HSE06 gives NaBa7Nb4V4O24 (Cm) a density of 6.23 g/cm³ and an energy above competing phases of 22 meV/atom.